r²SCAN gives the boron interstitial (B_i) in 4H-silicon carbide (P6_3mc) (remark: the spin is unsure; a lower state may be missing) a number of unpaired spins in charge state +3 of 0.0, a number of unpaired spins in charge state +2 of 1, a number of unpaired spins in charge state +1 of 0.0, a number of unpaired spins in charge state -1 of 0.0 and an on-site magnetic moment of B in the +2 charge state, integrated over the PAW sphere of 0.29 Bohr magnetons. r²SCAN gives zirconium-site potassium (KZr) in ferroelectric orthorhombic zirconia a number of unpaired spins in charge state +3 of 0.0, a number of unpaired spins in charge state +1 of 0.0, a number of unpaired spins in charge state 0 of 1, a number of unpaired spins in charge state -1 of 0.0, a number of unpaired spins in charge state -2 of 1 and a number of unpaired spins in charge state -3 of 0.0.